Calculated properties

* wurtzite GaN (space group P6_3mc), Be-vacancy pair (Be_Ga–V_Ga), charge -2, spin 1, about C1 symmetry, nucleus: N with 1 Be at 1.76 Å and 2 Ga at 1.92 to 1.93 Å, with the most spin: HSE spin-up minus spin-down p occupation in the atom's PAW sphere 0.551 electrons
* zinc-blende BP (space group F-43m), Br on the P site (Br_P): r²SCAN QTAIM charge of the Br atom with the defect in the +2 charge state -0.39 e, QTAIM charge of the Br atom with the defect in the +1 charge state -0.32 e, QTAIM charge of the Br atom with the defect in the 0 charge state -0.30 e
* excess Sb atom in non-crystalline TiSi, initial guess: largest voids, structure relaxed, mean across sites: RPBE on r2SCAN geometries (remark: not checked against measurements; a learned potential made the glass) incorporation energy with respect to bulk Sb 1.14 eV
* sapphire (Al2O3), Tc on the Al site (Tc_Al), charge +3, spin 1/2, about C1 symmetry, nucleus: O with 3 Al at 1.92 to 2.10 Å and 1 Tc at 1.97 Å, 1.97 Å from the atom with the most spin: HSE ¹⁷O A_iso -4.97 MHz, uniaxial hyperfine constant b of the oxygen-17 nucleus (A∥ = a + 2b) -8.56 MHz, nuclear quadrupole coupling constant of ¹⁷O 3.53 MHz, quadrupolar asymmetry parameter η_Q 0.55, N↑ − N↓ in the atom's Voronoi cell 0.048 electrons, l = 0 projected spin population in the atom's PAW sphere 0.001 electrons
* amorphous Ga-Zn oxide (Ga:Zn = 1:2), Zn atom (bonded to 4 O; 3.97 Å from the defect) at an O vacancy holding one H (charge -1; as H on metal; the missing O was bonded to 1 Ga and 2 Zn; nearest metals Zn at 1.3 Å, Zn at 2.0 Å, Ga at 2.7 Å, Ga at 3.2 Å and Ga at 3.4 Å): r²SCAN (remark: not checked against measurements; a learned potential made the glass; metals trap two of the electrons, and in HSE06 such forms are almost never as stable as charge +1; without the cell's charged background, about 0.2 eV higher per unit of positive charge; with the core hole its sign may differ) Zn 1s binding energy shift in the initial-state approximation, relative to the Zn mean in the pristine film 0.17 eV, initial-state Zn 1s core-level shift (CLS) from the same atom's binding energy in the pristine structure 0.02 eV
* Pd diffusion along the coincidence interface of Rh(111) with Al-terminated α-Al2O3(0001), near-coincidence 3:1 cell, rotated through 30°, Al2O3 layer under -2.2% and -2.2% in-plane strain: GGA-PBEsol (remark: the same calculation in r2SCAN missed its lab check; an idealized interface; the cell's two interfaces act on each other across the thin layer) vacancy-mediated migration barrier of substitutional Pd on Rh sites along [-101], as an Pd–vacancy pair 1.76 eV, vacancy-mediated migration barrier of substitutional Pd on Rh sites along [1-21], as an Pd–vacancy pair 1.76 eV
* OH-terminated α-cristobalite SiO2(101) with 4.9 single Si-OH groups per nm², band of the antisymmetric Ir-C stretch of CH bonded to two C and Ir (mixed with the skeletal bend at CH bonded to two C and Ir; one mode per cell) at the reacting site after the step O-H* + Ir(MeCp)(chd) → O-Ir(chd)* + MeCpH (chd = 1,3-cyclohexadiene), 1.6 nm² supercell: GGA-PBEsol (remark: not checked against measurements; the product may have lower forms) out-of-plane IR intensity per cell 0.4 km/mol
* bixbyite In2O3 (space group Ia-3), Ga-vacancy pair (Ga_In–V_In), 6-fold O-coordinated In site (mean distance 2.18 Å) and 6-fold O-coordinated In site (mean distance 2.19 Å), total magnetic moment 1 μB for q = -2 and 0 μB for q = -3, metastable configuration for q = -2: HSE06 + one-dimensional multiphonon theory (remark: one charge is never the lowest (negative U); the carrier changes its orbital on the way; the host also self-traps holes; from an extrapolated curve; near or past the s-wave limit, so it only shows fast capture; such values missed their lab check badly, and real capture can be far faster) σ_p (direct multiphonon, 300 K, q = -3) 1.1e-14 cm², σ_p (direct multiphonon, 150 K, q = -3) 7.5e-15 cm², σ_p (direct multiphonon, 450 K, q = -3) 1.8e-14 cm², C_p (300 K, direct multiphonon capture, defect charge q = -3 before capture) 5.8e-08 cm³/s, activation energy of the hole capture cross section near 300 K for charge state -3 0.03 eV